Q: What does r2SCAN+rVV10 give for the reaction O-H* + Hf(NEtMe)4 → O-Hf(NEtMe)3* + HNEtMe (first ligand exchange) on Si(100)-(2×1), with one OH and one H on each dimer, and every OH on the same side of the row (1.18 nm² cell) (remark: crowded by its periodic images)?
A: The change in zero-point energy on adsorption, before reaction is 0.02 eV.

Q: What does r2SCAN+rVV10 give for the reaction Hf(MeCp)2Me(OMe) → Hf(MeCp)2(OMe)* + Me* (opening one of the surface's Si-O bonds; Hf(MeCp)2Me(OMe) = methoxo(methyl)bis(methylcyclopentadienyl)hafnium) on amorphous SiO2 with 4.1 Si-CH3 per nm² (1.45 nm² cell) (remark: this method missed its lab check on barriers; a lower path may exist; may include the release of crowding strain; one patch of a glass that a learned potential made; the slab may have a lower form)?
A: The energy barrier with respect to the adsorbed state is 2.02 eV and the transition-state level, with the zero of energy at the separated reactants is 1.29 eV.